First-principles data

KCoMnS3 [P21/m] / r2SCAN shifted to the HSE06 gap / long-wavelength limit of the optical refractive index n_∞ 2.72 / electronic contribution to the dielectric constant 7.38 / refractive index at 589 nm 2.84 / long-wavelength birefringence 0.786 / birefringence Δn at 589 nm 2.038 / direct absorption edge (α = 1 μm⁻¹) 1.41 eV